At the RPBE + transition-state theory with r2SCAN vibrations level, PdSi (space group No. 62) (0.2 at.% excess Pd) (remark: the same calculation in r2SCAN missed its lab check on diffusion in compounds; a lower path may exist) shows a Arrhenius activation energy at 300 °C of the net-transport (not tracer) diffusivity of Pd (along a) of 1.27 eV, a log10 of the net-transport (not tracer) diffusivity of Pd in cm²/s at 100 °C (along a) of -23.6, a log10 of the net-transport (not tracer) diffusivity of Pd in cm²/s at 300 °C (along a) of -17.5 and a log10 of the net-transport (not tracer) diffusivity of Pd in cm²/s at 400 °C (along a) of -15.9.